DFT (r2SCAN) predicts that Rb2MgSiSe4 (I-42m) has an E_f of -1.21 eV per atom.
MACE-MPA-0 (machine-learned potential) predicts that hexagonal BaSrZr2O6 (#187) has a largest normal-mode wavenumber at the simulation cell's Brillouin-zone center of 817.5 cm-1.
HSE06+D3(BJ) gives BiSbAlS4Br (Cm) a min. optical phonon freq. at Γ (imag. as negative) of 55.73 cm-1.
DFT (PBEsol) gives orthorhombic Y2AuAg (#38) (remark: without LO-TO splitting) an ω_max(Γ) of 159 cm-1.
PET-OMAD-S (machine-learned potential) gives monoclinic Sc4S2TeSeH4 (#12) a volume per atom of 13.5 Å³ per atom.
hybrid DFT (HSE06) gives orthorhombic TiW3 (#71) (in the TiCr3 lattice) a min. optical phonon freq. at Γ (imag. as negative) of 185.7 cm-1.
DFT (r2SCAN) predicts that hexagonal SrGa2P2 (#194) has an elastic Debye temperature θ_D of 399.6 K.
DFT (PBEsol) gives tetragonal HfZrLiAg (#99) a volume per atom of 19.0 Å³ per atom.
DFT (PBEsol) gives monoclinic CaZn2PBr3 (#6) a min. optical phonon freq. at Γ (imag. as negative) of 39.72 cm-1, an average electronic part of the relative permittivity of 5.123 and a n_avg (long-wavelength limit, mean over directions) of 2.264.
DFT (PBEsol) gives rhombohedral Pt4Ag (#166) an E_f of 0.00 eV per atom.
r2SCAN+D3(BJ) predicts that rhombohedral SiCl3 (#148) (pressurized to 4 GPa) has a min. optical phonon freq. at Γ (imag. as negative) of 59.18 cm-1.
HISS predicts that orthorhombic Sc4As3S (#65) has an average DOS within approximately ±0.2 eV of the Fermi level of 0.197 states/eV per atom, a shear modulus (VRH average) of 70.17 GPa, a Hill-averaged Young's modulus of 170.3 GPa, a VRH Poisson's ratio of 0.214, a longitudinal wave velocity of the polycrystalline aggregate of 6.464 km s⁻¹ and a transverse sound velocity v_t of the polycrystalline aggregate of 3.900 km s⁻¹.